First-principles data

According to LAK, Si2H2Cl4 in #14 (+1.5% [001] uniaxial strain) (remark: doubtful) has a hole eff. mass (directional harmonic avg.) of 7.014 m₀. At the DFT-PBEsol level, brownmillerite-type In2Sr2O5 (-1.5% [010] uniaxial strain) (remark: doubtful) shows a hole eff. mass (directional harmonic avg.) of 0.714 m₀.